1. ScPd2Cu (P4/mmm): WC calculated bandgap 0.00 eV
2. HfSiC2 (P6_3mc, no. 186): LDA calculated bandgap 0.99 eV